Computed values

[DFT (PBEsol)] Ru diffusion along the coincidence interface of Cu(111) with β-Si3N4(0001), 9:1 surface unit cells, twist angle 0°, in-plane strain in Si3N4 of -0.3% and -0.3% (remark: the same calculation in r2SCAN missed its lab check; an idealized interface): E(substitutional Ru) − E(most stable Ru state there) = 0.00 eV, energy of the Ru_Cu–v_Cu pair above the most favourable Ru configuration there = 0.79 eV, E(Ru interstitial or interstitialcy) − E(most stable Ru state there) = 0.45 eV